According to BEEF-vdW, Co2La2CSi2 [C2/m, #12] (remark: doubtful: it includes the strain energy of another functional's geometry) has a formation energy of -0.57 eV/atom.
According to MS-B86bl, Sc2NbSb [P4/mmm] has a formation energy of -0.34 eV/atom.
At the DFT-PBEsol level, Co3PdGeSi3 [R3, #146] shows a formation energy of -0.51 eV/atom.
At the SevenNet-l3i5 (machine-learned potential) level, K3SiBr7 [P4/mbm, #127] shows a formation energy of -1.29 eV/atom.
According to MACE-MPA-0 (machine-learned potential), Y3O4Br [P4/mmm] has a formation energy of -3.34 eV/atom.
According to DFT-PBEsol, Sn2PbCaO6 [P4/mmm, #123] has a formation energy of -1.83 eV/atom.
At the GAM level, PuSi [Fm-3m, #225] (remark: not the ground state) shows a formation energy of 0.43 eV/atom.
According to DFT-r2SCAN, Sb2Al5P4As3 [R3m, #160] has a formation energy of -0.31 eV/atom.
At the DFT-r2SCAN level, PtLiRbF6 [P312, #149] shows a formation energy of -2.34 eV/atom.
According to DFT-HSE06, SnIn2GeO7 [Cm, #8] has a formation energy of -1.66 eV/atom.
According to MACE-MPA-0 (machine-learned potential), Al5Ni2La [Immm, #71] has a formation energy of -0.61 eV/atom.
At the MACE-MPA-0 (machine-learned potential) level, BaCe2O4 [Cmcm] shows a formation energy of -3.22 eV/atom.
At the DFT-PBEsol level, MnAgK2Br6 [C2/m, #12] (FM state) shows a formation energy of -1.16 eV/atom.
At the DFT-r2SCAN level, GaIn3NAs3 [R3m, #160] shows a formation energy of -0.04 eV/atom.
According to DFT-PBEsol, CuCr2S4 [C2/m] (remark: not the ground state) has a formation energy of -0.59 eV/atom.
At the rev-vdW-DF2 level, ZnAt2 [P63mc] shows a formation energy of -0.50 eV/atom.
According to OFR2, Rh5CrV2 [Cm, #8] (remark: doubtful: it includes the strain energy of another functional's geometry) has a formation energy of -0.27 eV/atom.
According to SevenNet-0 (machine-learned potential), CaMgAu4 [F-43m] has a formation energy of -0.51 eV/atom.
At the WC level, In3GaAs3Bi [P4/mmm] (remark: doubtful: it includes the strain energy of another functional's geometry) shows a formation energy of 0.04 eV/atom.
According to DFT-HSE06, Ge9Si2C [P3m1, #156] (remark: doubtful: it includes the strain energy of another functional's geometry) has a formation energy of 0.27 eV/atom.
According to DFT-r2SCAN, Au2LuYBa2Te6 [C2/m, #12] (remark: doubtful: it includes the strain energy of another functional's geometry) has a formation energy of -1.41 eV/atom.
At the DFT-r2SCAN level, SnIn4Au2 [I4mm, #107] shows a formation energy of -0.05 eV/atom.
At the SOGGA level, Nb4Zn3 [P6/mmm] shows a formation energy of -0.14 eV/atom.
According to DFT-HSE06, Ga5NAs3P [R3m, #160] (remark: doubtful: it includes the strain energy of another functional's geometry) has a formation energy of -0.29 eV/atom.
At the PET-MAD-S 1.6 (machine-learned potential) level, Al2W5 [R-3m] shows a formation energy of 0.07 eV/atom.
According to MACE-MPA-0 (machine-learned potential), Ga2NiCo [P4/mmm, #123] (P4/mmm atomic arrangement with 11% mixed pairs) has a formation energy of -0.33 eV/atom.
According to DFT-r2SCAN, InCuPd2 [Fm-3m, #225] has a formation energy of -0.42 eV/atom.
According to r2SCAN+D3(BJ), Y5Se7 [C2/m, #12] (remark: doubtful: it includes the strain energy of another functional's geometry) has a formation energy of -2.21 eV/atom.
At the DFT-PBEsol level, Pt2Zn4GaSi [P-6m2] shows a formation energy of -0.39 eV/atom.
At the DFT-HSE06 level, Sn2CdHgTe4 [P2/m] (remark: doubtful: it includes the strain energy of another functional's geometry) shows a formation energy of -0.23 eV/atom.
According to DFT-PBEsol, PbCuInS3 [Cmcm, #63] has a formation energy of -0.44 eV/atom.
According to AM05, As9Se4S2 [P-1, #2] (remark: doubtful: it includes the strain energy of another functional's geometry) has a formation energy of -0.04 eV/atom.